Simulation summary

KCmO2 (space group No. 166) by r2SCAN meta-GGA → mean Bader basin volume (K) 19.2 Å³, mean Bader basin volume (Cm) 17.9 Å³, mean Bader basin volume (O) 16.0 Å³
AgAuPt2Sc4 (space group No. 166) by r2SCAN meta-GGA → elastic constant (C11) 182 GPa, elastic constant (C12) 102 GPa, elastic constant (C13) 97.4 GPa, elastic constant (C33) 174 GPa, elastic constant (C44) 32.7 GPa, elastic constant (C14) -4.8 GPa
Ta4Ti2W3 (space group No. 164) by r2SCAN meta-GGA → bulk modulus 211 GPa
HfIr2LaTi (space group No. 119) by r2SCAN meta-GGA → states at the Fermi level 0.92 per eV per atom
Co2GeSc6 (space group No. 71) by r2SCAN meta-GGA → mean interband ε2 from 800 to 2500 nm 37
Al2La2NiPd3 (space group No. 156) by r2SCAN meta-GGA → permittivity at 633 nm (ε1) -1.5, permittivity at 633 nm (ε2) 13
KLiO3Zn2 (space group No. 136) by r2SCAN shifted to the HSE06 gap → onset of direct absorption at 1 per μm 3.62 eV, theoretical onset above band gap 0.01 eV, onset of direct absorption at 10 per μm 4.19 eV, direct absorption at 589 nm 0.00 per μm, efficiency of an ideal solar cell 0.5 μm thick by direct absorption 0.8 %
FrLiMgS2 (space group I-4m2) by HSE06 hybrid DFT → theoretical least direct gap 4.27 eV, theoretical band gap with spin-orbit coupling 4.17 eV, theoretical least direct gap with spin-orbit coupling 4.17 eV